DFT-PBEsol predicts that AgPb (space group P4/nmm) (2 + 2 superlattice) has a volume of 23.2 Å3/atom.